First-principles data

compound & symmetry & case & theory & result \\
\hline
tetragonal La$_{2}$Ir$_{4}$AsP$_{3}$ & P-4m2 & neutral Ir interstitial (Ir$_{\mathrm{i}}$), supercell of 30 atoms & HSE12s & electronic DOS in a window of about ±0.4 eV centered on the Fermi energy 0.297 states/eV per atom \\
triclinic Hf$_{3}$V$_{2}$Se$_{10}$ & P-1 & Bi incorporated on the Se sublattice (Bi$_{\mathrm{Se}}$) (site 4 of 5), 1 out of 20 & rVV10 & electronic DOS in a window of about ±0.4 eV centered on the Fermi energy 0.459 states/eV per atom; spin polarisation in the vicinity of the Fermi level 60.26 %; cell spin magnetic moment 5.981 μ_B; largest local magnetic moment (spin contribution) 1.561 μ_B \\
cubic CaMgYZn & F-43m & Cu incorporated on the Zn sublattice (CuZn), 1 out of 8 & HSE & electronic DOS in a window of about ±0.4 eV centered on the Fermi energy 0.578 states/eV per atom \\
monoclinic ZrTa$_{3}$Ir$_{4}$Si$_{4}$ & Pm & Mo incorporated on the Ta sublattice (MoTa) (next to 6 Ir, 5 Si and 4 Ta), 1 out of 6 & GGA-PBEsol & electronic DOS in a window of about ±0.4 eV centered on the Fermi energy 0.404 states/eV per atom \\
cubic V$_{6}$MoGe & Pm-3 & - & r²SCAN & electronic DOS in a window of about ±0.4 eV centered on the Fermi energy 0.878 states/eV per atom \\
tetragonal SrPtCuGa$_{2}$ & P4/nmm & Zn incorporated on the Ga sublattice (ZnGa) (5-fold site), Zn doping level: 12.5% & GGA-PBEsol & electronic DOS in a window of about ±0.4 eV centered on the Fermi energy 0.474 states/eV per atom \\
orthorhombic Sr$_{2}$PdAuIn$_{4}$ & Amm2 & Pt incorporated on the Pd sublattice (PtPd), 1 out of 4 & GGA-PBEsol & electronic DOS in a window of about ±0.4 eV centered on the Fermi energy 0.410 states/eV per atom \\
cubic V$_{2}$Pd & Fd-3m & neutral N interstitial (N$_{\mathrm{i}}$), supercell of 24 atoms & GGA-PBEsol & electronic DOS in a window of about ±0.4 eV centered on the Fermi energy 0.915 states/eV per atom \\
tetragonal NbMnPt$_{14}$ & P4/mmm & - & HISS & electronic DOS in a window of about ±0.4 eV centered on the Fermi energy 0.490 states/eV per atom; spin polarisation in the vicinity of the Fermi level -27.02 %; largest local magnetic moment (spin contribution) 4.440 μ_B \\
Sr2Pd4GeAs3 & C222 & - & r²SCAN+rVV10 & electronic DOS in a window of about ±0.4 eV centered on the Fermi energy 0.487 states/eV per atom \\
tetragonal Hf$_{3}$Ru$_{4}$Fe & P4/mmm & neutral Ru on the Hf site (RuHf) (8-fold site), supercell of 32 atoms & r²SCAN & electronic DOS in a window of about ±0.4 eV centered on the Fermi energy 0.427 states/eV per atom; spin polarisation in the vicinity of the Fermi level 9.74 %; cell spin magnetic moment 18.79 μ_B; largest local magnetic moment (spin contribution) 3.491 μ_B \\
In3N2As & Cm & - & HSE12 & electronic DOS in a window of about ±0.4 eV centered on the Fermi energy 0.049 states/eV per atom \\
hexagonal zirconium digermanide & P6$_{2}$22 & - & optB86b-vdW & electronic DOS in a window of about ±0.4 eV centered on the Fermi energy 0.455 states/eV per atom \\
hexagonal Ti$_{6}$Al$_{2}$P & P-62m & - & MS0 & electronic DOS in a window of about ±0.4 eV centered on the Fermi energy 0.820 states/eV per atom \\
hexagonal Nb$_{2}$Co$_{3}$Sn & P6$_{3}$/mmc & - & r²SCAN & electronic DOS in a window of about ±0.4 eV centered on the Fermi energy 1.261 states/eV per atom \\
trigonal La$_{3}$Pt$_{9}$AlB$_{2}$ & P-3m1 & Lu incorporated on the La sublattice (LuLa) (6-fold site), 1 out of 6 & BEEF-vdW & electronic DOS in a window of about ±0.4 eV centered on the Fermi energy 0.332 states/eV per atom \\